r2SCAN50 run on gamma-Ge3N4 [Fd-3m], -0.8% biaxial strain in the (110) plane finished: calculated band gap Eg = 6.34 eV